{"formula": "nickel", "sg": "Fm-3m", "case": "I at a vacancy trap site, FM, with equilibrium vacancies, at 1 bar I2, compound formation neglected", "xc": "r²SCAN on rescaled RPBE geometries", "remark": "not checked against measurements; this functional tends to overestimate metals' moments", "base-10 logarithm of the solid solubility of iodine at 100 °C in atoms per matrix atom": -45.7, "base-10 logarithm of the solid solubility of iodine at 400 °C in atoms per matrix atom": -27.4, "base-10 logarithm of the solid solubility of iodine at 800 °C in atoms per matrix atom": -18.9}
{"formula": "Ni₃Si", "sg": "#221", "case": "interstitial iodine atom, I kicks out one Si and occupies its site, HI and H₂ partial pressures of 1 bar each, neglecting compound formation", "xc": "r²SCAN+rVV10 on rescaled r²SCAN geometries", "remark": "not checked against measurements; the lowest interstitial has a host atom off its site, which may take a high barrier to reach; the whole cell distorts with the interstitial, so it may depend much on the cell's size; the small cell strains the interstitial, raising its energy", "base-10 logarithm of the solid solubility of iodine at 100 °C in atoms per matrix atom": -111.1, "base-10 logarithm of the solid solubility of iodine at 400 °C in atoms per matrix atom": -63.4, "base-10 logarithm of the solid solubility of iodine at 800 °C in atoms per matrix atom": -41.2}
{"formula": "TaC", "sg": "#225", "case": "interstitial iodine atom, I on the C site with the host atom pushed off it, p(I2) = 1 bar, assuming no compound formation", "xc": "RPBE on rescaled r²SCAN geometries", "remark": "not checked against measurements; the small cell strains the interstitial, raising its energy", "base-10 logarithm of the solid solubility of iodine at 100 °C in atoms per matrix atom": -194.6, "base-10 logarithm of the solid solubility of iodine at 400 °C in atoms per matrix atom": -109.9, "base-10 logarithm of the solid solubility of iodine at 800 °C in atoms per matrix atom": -70.6}